Calculated properties

Within r2SCAN, oxygen interstitial defect in a-In-Zn-O, In/Zn = 1/1 (at a site where it rests at charge 0 as a peroxide ion, with O bonded to Zn at 2.16 Å, In at 2.18 Å, In at 2.30 Å, and O bonded to Zn at 2.16 Å, In at 2.16 Å, In at 2.39 Å) (remark: a learned potential made the glass; not checked against measurements, and a related check on crystals missed; one site in one model) is found to have a (0/2−) transition level above the valence band of 0.41 eV. Fe substituting for Pt in free-standing monolayer 1T-PtSe₂ was studied in rev-vdW-DF2 (remark: such values missed their lab check), where its (+/0) donor level above the valence band equals -0.08 eV, its (+/0) donor level below the conduction band equals 1.39 eV, its vacuum-aligned ε(+1/0) equals -5.94 eV, its (0/−) acceptor level above the valence band equals 1.00 eV, its (0/−) acceptor level below the conduction band equals 0.30 eV and its vacuum-aligned ε(0/-1) equals -4.86 eV. A tungsten interstitial (Wᵢ) in Dy₂O₃ [Ia3̄, cubic] was studied in HSE06 (remark: a lower state may be missing; spin-orbit coupling matters here, and is left out; less sure for a partly filled d or f shell; the host's gap may be too narrow; this method missed its lab check), where its (3+/2+) triple donor level above the valence band equals 3.15 eV, its (3+/2+) triple donor level below the conduction band equals 2.33 eV, its (2+/+) double donor level above the valence band equals 3.44 eV, its (2+/+) double donor level below the conduction band equals 2.03 eV, its (+/0) donor level above the valence band equals 4.30 eV and its (+/0) donor level below the conduction band equals 1.17 eV. A nitrogen self-interstitial (Nᵢ) in beta-Si₃N₄ (in its lowest form at each charge) was studied in DD-r²SCAN (remark: not checked against measurements), where its (+/0) donor level above the valence band equals 1.60 eV, its pressure coefficient of ε(+1/0) − EV equals -2 meV/GPa and its rate of change with pressure of EC − ET for the (+1/0) level equals 16 meV/GPa.